Formula; Functional; Hirshfeld charge on the less positive Si at the reaction site in the product [e]; Hirshfeld charge on the more positive Si at the reaction site in the product [e]
insertion reaction SiH(CH3)3 + SiCl2 → CH3SiH(CH3)SiCl2CH3 in the gas phase; ωB97X-D3(BJ); 0.26; 0.27